rhombohedral CaTiH4 [R-3m] by HISS → lowest ω_opt(Γ) (< 0 if imaginary) 180.4 cm⁻¹
rhombohedral ZnHfO3 [R3c] by PBEsol → lowest ω_opt(Γ) (< 0 if imaginary) 80.08 cm⁻¹, direction-averaged optical dielectric constant 4.762, static refractive index n(0) averaged over directions 2.182, birefringence Δn (ne − no) -0.027
monoclinic Ba2InTe4 [P21/m] by PET-OMAD-S (machine-learned potential) → lowest ω_opt(Γ) (< 0 if imaginary) 31.56 cm⁻¹
orthorhombic TiV2Fe [Immm] by MACE-MPA-0 (machine-learned potential) → lowest ω_opt(Γ) (< 0 if imaginary) 153.2 cm⁻¹
zincblende GaSb, (001) biaxial strain, ε = -2.4% by r2SCAN → lowest ω_opt(Γ) (< 0 if imaginary) 231.2 cm⁻¹
tetragonal Rb2NaNbO4 [I-42m] by PBEsol → lowest ω_opt(Γ) (< 0 if imaginary) 65.93 cm⁻¹
tetragonal Ca2AlGaN2 [P4mm] by SevenNet-0 (machine-learned potential) → lowest ω_opt(Γ) (< 0 if imaginary) 85.16 cm⁻¹
tetragonal YUO4 [I41/amd] by PBEsol → lowest ω_opt(Γ) (< 0 if imaginary) 130.0 cm⁻¹
rhombohedral LiAgC2N2 [R-3m] by PET-MAD-S 1.6 (machine-learned potential) → lowest ω_opt(Γ) (< 0 if imaginary) 69.85 cm⁻¹
tetragonal SrTe3 [P-421m] by SevenNet-0 (machine-learned potential) (remark: doubtful) → lowest ω_opt(Γ) (< 0 if imaginary) -56.71 cm⁻¹
hexagonal MoPd3 [P63/mmc] by PBEsol → lowest ω_opt(Γ) (< 0 if imaginary) 98.95 cm⁻¹
Mg3Pt2Sn2 [R-3m] by HSE06 → lowest ω_opt(Γ) (< 0 if imaginary) 48.55 cm⁻¹